DFT results

Task: estimate the DFT-PBEsol result for CrS2 (Fd-3m, No. 227) (FM).
Answer: net moment 0.67 μB/atom